Simulation summary

With ωB97M-V//ωB97X-D3(BJ), we obtain for gaseous LaCp2(SiH3) (name: bis(cyclopentadienyl)(silyl)lanthanum) (remark: not checked against measurements) a vertical IE of 7.38 eV, an ionization energy (adiabatic, cation rearranged) of 6.77 eV, a vertical electron affinity (VEA) of 0.51 eV, an adiabatic electron affinity of 0.68 eV and a vertical detachment energy (VDE) of the anion of 0.65 eV. Calculations on gaseous W(CO)5(thf) (name: pentacarbonyl(tetrahydrofuran)tungsten) with PBE0-D3(BJ)//ωB97X-D3(BJ) (remark: not checked against measurements) yield a vertical IE of 7.45 eV, an adiabatic ionisation energy of 7.27 eV, a vertical electron affinity (VEA) of 0.57 eV, an adiabatic electron affinity EA_ad (anion fragments into a weakly bound complex) of 1.28 eV and a vertical photodetachment energy of the anion (loosely associated fragments) of 2.55 eV. With r2SCAN-D4//ωB97X-D3(BJ), we obtain for gaseous WCl4(OiPr)2 (name: tetrachlorodiisopropoxotungsten) (remark: not checked against measurements) a vertical IE of 9.53 eV, a vertical electron affinity (VEA) of 2.73 eV, an adiabatic electron affinity of 3.03 eV and a vertical detachment energy (VDE) of the anion of 3.15 eV. Calculations on gaseous SiMe3(CF3) (name: trimethyl(trifluoromethyl)silane) with CCSD(T)//ωB97X-D3(BJ) (remark: not checked against measurements) yield a vertical IE of 11.37 eV and an adiabatic ionisation energy of 9.94 eV.